## zirconium monosulfide (P4/nmm, No. 129)
r2SCAN results
enthalpy of formation: -1.66 eV atom⁻¹

## Li2Sn(OH)6 (P21/c), (001) surface
r2SCAN results
E_surf: 0.45 J/m2

## NiAs-type iron monoantimonide, u: 6.8, double counting: fixed, kelvin: 600
r2SCAN+DMFT at 600 K with U = 6.8 eV and a fixed double counting, paramagnetic results
Eg (DMFT, paramagnetic): 0.0 eV

## Mg6ZnMnO8 (P4/mmm)
r2SCAN+U results
density: 4.25 g/cc
formation energy ΔEcp relative to the most competing phases: 26 meV per atom